Simulation summary

When chlorine atoms randomly occupying cobalt lattice sites in CoSi2 in Fm-3m (12.1 per 100 lattice sites, or 36% of the Co sites) is calculated with GGA-PBEsol (remark: the lattice partly rebuilt itself on relaxing; a cell changed shape, which a film might not allow; not fully relaxed), the typical Cl–Cl nearest-neighbor distance is 3.09 angstrom, the typical separation of Cl from its nearest Co neighbour is 3.38 angstrom, the typical separation of Cl from its nearest Si neighbour is 2.23 angstrom, the typical Co–Co nearest-neighbor distance is 3.70 angstrom, the typical separation of Co from its nearest Si neighbour is 2.22 angstrom and the typical Si–Si nearest-neighbor distance is 2.42 angstrom.
When chlorine atoms randomly occupying molybdenum lattice sites in Mo in Im-3m (3.0 per 100 lattice sites) is calculated with GGA-PBEsol, the typical Cl–Cl nearest-neighbor distance is 5.06 angstrom, the typical separation of Cl from its nearest Mo neighbour is 2.46 angstrom and the typical Mo–Mo nearest-neighbor distance is 2.67 angstrom.